First-principles data

Formula & Space group & Functional & Result \\
\hline
KO2Ta & P6_3/mmc, #194 & SevenNet-0+D3(BJ) (machine-learned potential) & elastic stiffness constant C44 44.27 GPa; Poisson's ratio (Voigt–Reuss–Hill average) 0.332; aggregate compressional wave velocity VP 5.255 km/s; polycrystalline transverse sound velocity 2.634 km/s; Debye temperature derived from elastic moduli 373.9 K \\
Co2CuPd5 & I4/mmm, #139 & MACE-MPA-0 (machine-learned potential) & elastic stiffness constant C44 99.06 GPa; Poisson's ratio (Voigt–Reuss–Hill average) 0.314; aggregate compressional wave velocity VP 4.812 km/s; polycrystalline transverse sound velocity 2.505 km/s; Debye temperature derived from elastic moduli 344.6 K \\
IrGe2 & Fm-3m & r2SCAN & elastic stiffness constant C44 29.47 GPa; Poisson's ratio (Voigt–Reuss–Hill average) 0.423; aggregate compressional wave velocity VP 4.223 km/s; polycrystalline transverse sound velocity 1.546 km/s; Debye temperature derived from elastic moduli 202.0 K \\
Fe4CoPt3 & P4/mmm & PET-OMat-S (machine-learned potential) & elastic stiffness constant C44 102.2 GPa; Poisson's ratio (Voigt–Reuss–Hill average) 0.326; aggregate compressional wave velocity VP 4.721 km/s; polycrystalline transverse sound velocity 2.397 km/s; Debye temperature derived from elastic moduli 337.0 K \\
AgHfZn2 & Fm-3m, #225 & r2SCAN & elastic stiffness constant C44 59.67 GPa; Poisson's ratio (Voigt–Reuss–Hill average) 0.348; aggregate compressional wave velocity VP 4.019 km/s; polycrystalline transverse sound velocity 1.939 km/s; Debye temperature derived from elastic moduli 255.8 K \\
NbIr3Al2 & P4/mmm & PET-MAD-S 1.6 (machine-learned potential) & elastic stiffness constant C44 130.5 GPa; Poisson's ratio (Voigt–Reuss–Hill average) 0.265; aggregate compressional wave velocity VP 5.259 km/s; polycrystalline transverse sound velocity 2.973 km/s; Debye temperature derived from elastic moduli 405.1 K \\
As7Ga2In5 & R3m, #160 & SG4 & elastic stiffness constant C44 24.12 GPa; Poisson's ratio (Voigt–Reuss–Hill average) 0.299; theoretical Vickers hardness (Hv, empirical model) 4.125 GPa; aggregate compressional wave velocity VP 4.152 km/s; polycrystalline transverse sound velocity 2.223 km/s; Debye temperature derived from elastic moduli 247.7 K \\
Ni7Pd2 & P-62m & EAM (force field) & elastic stiffness constant C44 8.90 GPa; Poisson's ratio (Voigt–Reuss–Hill average) 0.410; aggregate compressional wave velocity VP 4.272 km/s; polycrystalline transverse sound velocity 1.671 km/s; Debye temperature derived from elastic moduli 244.9 K \\